Simulation summary

- 4H-SiC (P6₃mc), phosphorus–carbon defect pair (PSi–CSi), 4H polytype, charge -1, C1 symmetry: r²SCAN (remark: further local modes may be missing) shortest P–C bond length at the defect 1.705 Å, mean C–C distance (defect C to 3 neighbours) 1.609 Å, total spin magnetic moment 0 μ_B